Simulation summary

According to PBEsol, NaLiZnS2 (P3m1) has a m_h* (harmonic average over directions) of 0.691 m₀.
According to PBEsol, Ti3Pt2NiSi3 (P3m1) (uniaxial strain ε = +1% along [11-20]) has a m_h* (harmonic average over directions) of 1.690 m₀, an E_strained − E_unstrained of 0.959 meV per atom and a uniaxial stress σ (positive in tension) of 2.093 GPa.